## NiMn2Se4 (Fd-3m, cubic)
PBEsol results
average transport spin polarization P (phonon scattering only): 34 %
maximum spin polarization of the phonon-limited current over all directions: 34 %
magnitude of the average transport spin polarization (electron–phonon scattering only): 34 %
electrical resistivity due to phonon scattering at 300 K along the least resistive direction: 52.53 μΩ-cm

## Gd2Mn2Ni5Cu3 (Cmcm)
PBEsol results
average transport spin polarization P (phonon scattering only): -65 %
maximum spin polarization of the phonon-limited current over all directions: 79 %
magnitude of the average transport spin polarization (electron–phonon scattering only): 65 %
electrical resistivity due to phonon scattering at 300 K along the least resistive direction: 24.05 μΩ-cm

## Ni7Zn (Fm-3m, cubic)
PBEsol results
average transport spin polarization P (phonon scattering only): 64 %
maximum spin polarization of the phonon-limited current over all directions: 64 %
magnitude of the average transport spin polarization (electron–phonon scattering only): 64 %
electrical resistivity due to phonon scattering at 300 K along the least resistive direction: 3.27 μΩ-cm